Simulation summary

At the r²SCANh level, Ba2LuBiO6 (R-3) shows a formation energy of -2.67 eV atom⁻¹.